Simulation summary

[PBEsol on HSE06 geometries] wurtzite GaN in P63mc, Ge on Ga's site next to Li on Ga's site, charge +1, spin 1, about C1 symmetry, nucleus: Ga with 4 N at 1.92 to 1.95 Å, 3.88 Å from the atom with the most spin: ⁶⁹Ga nuclear quadrupole coupling eQV_zz/h = 9.17 MHz, ∫(ρ↑ − ρ↓) dV over the atom's Voronoi cell = -0.002 electrons
[PBEsol on HSE06 geometries] beta-Ga2O3, selenium substitutional on oxygen (Se_O), charge +1, spin 1/2, on the O site with 3 Ga at a mean 1.91 Å, about C1 symmetry, nucleus: Ga with 5 O at 1.91 to 2.07 Å and 1 Se at 2.51 Å, 2.51 Å from the atom with the most spin (remark: this charge is never the stable one): ⁶⁹Ga nuclear quadrupole coupling eQV_zz/h = -5.97 MHz, ∫(ρ↑ − ρ↓) dV over the atom's Voronoi cell = 0.037 electrons